Computed values

Compound; Space group; Functional; Remark; ω_max(Γ) [cm⁻¹]
Tl4CdHgS4 (thallium cadmium mercury sulfide); P2/m, monoclinic; PBEsol; without LO-TO splitting; 357
As2SeSBr2; Pm; rVV10; without LO-TO splitting; 290
Sc2GeN; P63/mmc, hexagonal; MACE-MPA-0 (machine-learned potential); without LO-TO splitting; 414
Cu2InAlO4 (copper indium aluminum oxide); P2/m, monoclinic; MACE-MPA-0 (machine-learned potential); without LO-TO splitting; 655
LaScH2ClI3; P3m1, trigonal; rVV10; without LO-TO splitting; 1135
Hg4S3Se; P3m1, trigonal; Stillinger-Weber (force field); without LO-TO splitting; 345
BaLaFeNbO6; I-4; MACE-MPA-0 (machine-learned potential); without LO-TO splitting; 711
TaNbPd4; Cmmm; HSE06; without LO-TO splitting; 221
GeCSn6; Cmm2, orthorhombic; PET-MAD-S 1.6 (machine-learned potential); without LO-TO splitting; 533
intermetallic Au5In2Sn; I4/mmm, tetragonal; PET-OMat-S (machine-learned potential); without LO-TO splitting; 187
Sc2Si4O11; P-1, triclinic; MACE-MPA-0+D3(BJ) (machine-learned potential); without LO-TO splitting; 1024
Lu3S4 (lutetium sulfide); C2/m, monoclinic; PET-OMat-S (machine-learned potential); without LO-TO splitting; 332
intermetallic TaAg5; P-62m, hexagonal; EAM (force field); without LO-TO splitting; 168
intermetallic YLu2Hg3; P4/mmm, tetragonal; SevenNet-l3i5 (machine-learned potential); without LO-TO splitting; 118
SnPo; F-43m; PBEsol; without LO-TO splitting; 103
CrNb2CN2; I4/mmm, tetragonal; PBEsol; without LO-TO splitting; 818
TaRh2Al; P4/mmm; PBEsol; without LO-TO splitting; 340
Pb3Si3N8; P-6, hexagonal; PBEsol; without LO-TO splitting; 901
CaIn4As2 (calcium indium arsenide); C2/m, monoclinic; PET-OMat-S (machine-learned potential); without LO-TO splitting; 198
Pt4NiCuGa2; P4/mmm; PBEsol; without LO-TO splitting; 230
TaMoPt4; Pmmm; MACE-MPA-0 (machine-learned potential); without LO-TO splitting; 169
intermetallic IrCo6Pt; P-6m2, hexagonal; PBEsol; without LO-TO splitting; 274
LaCu7O12 (lanthanum copper oxide); Im-3, cubic; MACE-MPA-0 (machine-learned potential); without LO-TO splitting; 503
intermetallic Pt7Pd2; P-31m, trigonal; PET-OMat-S (machine-learned potential); without LO-TO splitting; 183